First-principles data

## aqueous conversion of [TiF4(H2O)2]⁻ (octahedral, doublet) to [TiF4(H2O)]⁻ (trigonal bipyramidal, doublet), reaction balanced with liquid water
r²SCAN-D4/SMD//B3LYP-D4 with no outer waters results
remark: not checked against measurements
standard Gibbs energy change at 25 °C: 12.0 kJ/mol

## the aqueous conversion of [CuF3(H2O)]⁻ (square planar, doublet) to [CuF3(H2O)2]⁻ (square pyramidal, doublet), balanced by liquid water
ωB97M-V/SMD//B3LYP-D4 with no outer waters results
remark: not checked against measurements
standard Gibbs energy change at 25 °C: 2.9 kJ/mol

## aqueous conversion of [Ge(C4H3O6)(OH)3]²⁻ (trigonal bipyramidal, singlet, ligand bound by 1 alcohol O and 1 carboxyl O, protonated at alcohol O) to [Ge(C4H3O6)(OH)3(H2O)]²⁻ (octahedral, singlet, ligand bound by 1 alcohol O and 1 carboxyl O, protonated at alcohol O), balanced by liquid water; ligand, in any protonation state: L-tartrate
r²SCAN-D4/SMD//B3LYP-D4 with no outer waters results
remark: not checked against measurements
standard Gibbs energy change at 25 °C: 24.8 kJ/mol

## aqueous conversion of [Ru(C2O4)(H2O)4]⁺ (octahedral, doublet, ligand bound by 2 carboxyl O) to [Ru(C2HO4)(OH)(H2O)4]⁺ (octahedral, doublet, ligand bound by 1 carboxyl O, protonated at carboxyl O), balanced by liquid water; ligand, in any protonation state: oxalate
LC-ωPBE-D3(BJ)/SMD//B3LYP-D4 with no outer waters results
remark: not checked against measurements
standard Gibbs energy change at 25 °C: 33.1 kJ/mol